Computed values

When a Ni interstitial defect in wurtzite GaN (net spin 1 μB at charge +1 and 0 μB at charge 0) is calculated with r2SCAN meta-GGA (remark: such values missed their lab check), the emission width at 0 K (hole capture at charge 0) is 0.34 eV. When Ba:ZrO$_2$ in the antipolar Pbca phase, 3.12 cation% Ba, with compensating V_O on 1.56% of O sites (clamped to the polar phase's (111) plane at +1% biaxial strain, in its own lowest orientation, one quasi-random Zr31BaO63 cell) is calculated with HSE06 on r²SCAN+rVV10 geometries (remark: not checked against measurements), the energy relative to the polar Pca21 film is -2.9 meV per formula unit. When the reaction OctSH → C8H17S* + H* (by S-H scission; OctSH = 1-octanethiol) on bare Cu(111) (1.48 nm² cell, gas at 10 Pa) is calculated with transition-state theory on optB88-vdW//r²SCAN+rVV10 (remark: r2SCAN+rVV10 missed its lab check on sticking probabilities), the Arrhenius activation energy of the reaction from the adsorbed state (250 °C) is 0.52 eV, the log10 of the rate constant of the reaction from the adsorbed state in s⁻¹ (250 °C) is 8.4, the log10 of the reverse rate constant in s⁻¹ (250 °C) is 4.4 and the log10 of the reaction probability per collision (250 °C) is 0.0. When Cu$_4$Y$_3$Ge$_4$ (Immm, No. 71) (r2SCAN structure, axes a < b < c) is calculated with DFT (PBEsol), the product ρλ of resistivity and mean free path (constant mean free path, along a) is 22.1 ×10⁻¹⁶ Ω m², the product ρλ of resistivity and mean free path (constant mean free path, along b) is 31.6 ×10⁻¹⁶ Ω m², the product ρλ of resistivity and mean free path (constant mean free path, along c) is 45.8 ×10⁻¹⁶ Ω m² and the product ρλ of resistivity and mean free path (constant mean free path, from the conductivity's mean over directions) is 30.4 ×10⁻¹⁶ Ω m².